When the barium strontium tin fluoride BaSrSn2F12 (R-3m) is calculated with MS2 (remark: doubtful: it includes the strain energy of another functional's geometry), the alloy formation enthalpy from the R-3m parent compounds BaSnF6 and SrSnF6 is -0.106 meV/atom.